Simulation summary

At the r2SCAN level, SrMgCuGa2 [No. 44] shows a Sr-4d N(E_F) per eV per Sr atom of 0.62, a Cu-3d N(E_F) per eV per Cu atom of 0.093, a Ga-4s N(E_F) per eV per Ga atom of 0.039 and a Ga-4p N(E_F) per eV per Ga atom of 0.54. According to r2SCAN, LaMgRu [No. 64] has an occupation n_5d per La atom of 2.4, a DOS-weighted average of E − E_F over occupied La 5d states of -2.12 eV, an occupation n_4f per La atom of 0.3, a DOS-weighted average of E − E_F over occupied La 4f states of -1.87 eV, an occupation n_4d per Ru atom of 7.6 and a DOS-weighted average of E − E_F over occupied Ru 4d states of -2.29 eV. At the r²SCAN+rVV10 level, Ba2AsI [No. 166] shows an ab-plane hole mass of 3.1 m_e and a hole effective mass along the c axis of 8.1 m_e. According to r2SCAN, V4CrPt5 [No. 123] has a DOS at the Fermi level of 0.61 per eV per atom. At the r²SCAN+rVV10 level, AgAu2F8 [P-1] shows an average on-site plus induced spin moment μ_s per Ag of 1 μB. At the r2SCAN level, Mg14GaSi [No. 38] shows an interband imaginary permittivity ε″ at 0.5 eV of 199, an interband imaginary permittivity ε″ at 0.75 eV of 146, an interband imaginary permittivity ε″ at 1 eV of 79, an interband imaginary permittivity ε″ at 1.25 eV of 49, an interband imaginary permittivity ε″ at 1.5 eV of 30 and an interband imaginary permittivity ε″ at 2 eV of 15. According to r2SCAN, BaCuN [No. 15] has a Ba-5d N(E_F) per eV per Ba atom of 0.015, a Cu-3d N(E_F) per eV per Cu atom of 0.018 and a N-2p N(E_F) per eV per N atom of 0.035. According to r2SCAN, Pb7Br2F12 [No. 174] has an average Bader volume of Pb of 20.5 Å³, an average Bader volume of Br of 31.6 Å³ and an average Bader volume of F of 13.8 Å³. At the r2SCAN level, Mg4In2Bi [I-42d] shows a resistivity–mean free path product along the worst axis of 20.2 ×10⁻¹⁶ Ω m². At the r²SCAN+rVV10 level, Ba2InBiSb [No. 11] shows a Sb-5p N(E_F) per eV per Sb atom of 0.057. According to r²SCAN+rVV10, ZrBr [R-3m] has a reflectivity (450 nm) of 40 %, a reflectivity (550 nm) of 35 %, a reflectivity (633 nm) of 32 % and a reflectivity (650 nm) of 32 %. At the HSE06 level, SrRhF6 [No. 148] shows a computed band gap E_g of 2.24 eV. According to r²SCAN+rVV10, the Mössbauer hyperfine parameters of 119Sn in CdSnAsP [No. 160] has a Sn isomer shift relative to CaSnO3 or SnO2 of 1.84 mm/s, a quadrupole splitting (QS) at the Sn site of 1.05 mm/s, an EFG tensor eigenvalue V_zz for Sn of -12.7 ×10²¹ V/m² and a quadrupole asymmetry parameter for tin of 0.00. According to r2SCAN, Mg2Au4ZnGe [No. 166] has a minimum gold–zinc bond distance d_min of 2.73 Å, a minimum magnesium–gold bond distance d_min of 2.74 Å and a minimum gold–germanium bond distance d_min of 2.84 Å. At the r²SCAN+rVV10 level, C10H10Br6CuN2 [No. 2] shows an average N Bader charge of -1.36 e, an average H Bader charge of 0.22 e, an average Cu Bader charge of 0.79 e, an average C Bader charge of 0.21 e and an average Br Bader charge of -0.39 e. At the r2SCAN level, Sc2CoAu [No. 123] shows a volume of 17.8 A^3/atom. At the r²SCAN+rVV10 level, PdSn4Se3 [No. 6] shows a density of 6.86 g/cm³. At the r2SCAN level, Sc2ZrN2 [No. 71] shows an occupation n_3d per Sc atom of 1.6, a DOS-weighted average of E − E_F over occupied Sc 3d states of -2.59 eV, an occupation n_4d per Zr atom of 2.7, a DOS-weighted average of E − E_F over occupied Zr 4d states of -2.44 eV, an occupation n_2p per N atom of 4.2 and a DOS-weighted average of E − E_F over occupied N 2p states of -4.30 eV. At the r2SCAN level, CrMnRuSb [No. 216] shows a DOS(E_F) (with SOC) of 0.66 per eV per atom. At the r²SCAN+rVV10 level, La6IrS5 [No. 12] shows a DOS-weighted average of E − E_F over occupied S 3p states of -4.35 eV. According to r²SCAN+rVV10, ordered BaAgAs0.5P0.5 [No. 187] has an occupation n_5p per Ba atom of 6.0, a DOS-weighted average of E − E_VBM over occupied Ba 5p states of -13.82 eV, an occupation n_4d per Ag atom of 9.8, a DOS-weighted average of E − E_VBM over occupied Ag 4d states of -5.23 eV, an occupation n_4s per As atom of 1.8 and a DOS-weighted average of E − E_VBM over occupied As 4s states of -10.73 eV. At the r2SCAN level, Na4Hf2Ge3O12 [No. 167] shows a hydrostatic pressure coefficient of the energy gap of 35.6 meV/GPa, a computed V(dE_g/dV) of -3.35 eV, a computed dE_g^dir/d ln V of -3.35 eV and a B of 94.1 GPa. According to r2SCAN, YCoAl [No. 62] has a single-crystal elastic constant C44 of 73.8 GPa, a single-crystal elastic constant C55 of 43.9 GPa and a single-crystal elastic constant C66 of 44.9 GPa. According to r2SCAN, Al2HfO5 [No. 63] has a Hf quadrupolar coupling constant C_Q (absolute value) of 484 MHz and a frequency of the uppermost Hf NQR line of 102 MHz.